1T-NbSe2 (space group P-3m1) by DFT (LDA) => C13 22.15 GPa, C33 67.55 GPa, C44 25.59 GPa, Poisson's ratio (Voigt–Reuss–Hill average) 0.218
ZrW2HfC4 (space group C2/m, No. 12) by DFT-r2SCAN => atomic volume 11.4 Å³ per atom
Ba2TiSnO6 (space group P4/mmm) by SevenNet-l3i5 (machine-learned potential) => atomic volume 13.9 Å³ per atom
Zn2GeSiAs4 (space group I-42m, No. 121) by MACE-MPA-0 (machine-learned potential) => polycrystalline shear modulus in the Voigt-Reuss-Hill approximation 27.40 GPa, Hill-averaged Young's modulus 71.92 GPa, C11 82.87 GPa, C12 49.03 GPa, C13 53.10 GPa, C33 103.5 GPa